GGA-PBEsol gives lithium indium oxide (space group R-3m, rhombohedral) a conduction-band effective mass of 0.31 m_e. rev-vdW-DF2 predicts that AlMg (space group Fd-3m, cubic) (remark: doubtful) has a D(E) averaged from about 0.2 eV below to about 0.2 eV above EF of 0.413 states/eV per atom. GGA-PBEsol gives Ga2AlPAs2 (space group Imm2, orthorhombic) a formation energy per atom of -0.39 eV per atom. GGA-PBE gives TlScSeTe (space group R3m, rhombohedral) a volume of 29.3 Å³ per atom. GGA-PBEsol gives InGaAl2O6 (space group R3) (-1.5% biaxial strain in the (0001) plane) (remark: doubtful) a harmonic average of the effective mass of holes over crystal directions of 1.742 m_e. HSE gives Fe2SbTe (space group P-6m2, hexagonal) a net magnetic moment μ of 1.12 μB/atom. SevenNet-l3i5 (machine-learned potential) predicts that CuAu-I-type MnPt (remark: not the ground state) has a formation energy per atom of -0.39 eV per atom. HSE06@PBE predicts that ZnMg2Cl6 (space group C2/m, monoclinic) ((100) in-plane biaxial strain of -1%) has a calculated bandgap of 6.13 eV. r²SCAN gives ordered Sn0.25Ge0.75Se (space group C2/m, monoclinic) ((001) in-plane biaxial strain of -1%) a volume of 23.2 Å³ per atom. PET-MAD-S 1.6 (machine-learned potential) predicts that GaAl4Sb5 (space group Imm2) (-0.75% biaxial strain in the (100) plane) has an energy relative to the unstrained structure of 1.060 meV per atom and an average of the two in-plane principal stresses (tension taken as positive) of -0.775 GPa. PET-OMat-S (machine-learned potential) predicts that Bi3As (space group Cm, monoclinic) has an arithmetic mean of the Voigt and Reuss shear moduli of 14.89 GPa, a Young's modulus E in the Hill approximation of 39.47 GPa, a Voigt-Reuss-Hill Poisson ratio ν_VRH of 0.325, a longitudinal acoustic velocity (polycrystalline average) of 2.547 km s⁻¹, a S-wave velocity of the polycrystalline material of 1.297 km s⁻¹ and a θD^el of 135.0 K. SevenNet-0 (machine-learned potential) predicts that SnTi2SiO8 (space group Pmmm, orthorhombic) (under 4 GPa pressure) has a volume of 10.4 Å³ per atom.